First-principles data

formula & symmetry & method & alloy formation enthalpy from the C2 parent compounds HgGa2Se2Te2 and HgAl2Se2Te2 [meV/atom] \\
\hline
HgAlGaSe2Te2 & C2, No. 5 & PBEsol & 2.220 \\